Within HSEsol, ordered In₀.₅Ga₀.₅N in P4̄m2 (remark: doubtful: it includes the strain energy of another functional's geometry) is found to have an energy of mixing ΔE_mix (reference states: GaN and InN, both in space group F4̄3m) of 51.00 meV/atom.